Calculated properties

At the DFT (PBEsol) level, rhombohedral Zr2PtNiGe2 (space group R3m, No. 160) shows a computed Eg (direct) of 1.202 eV.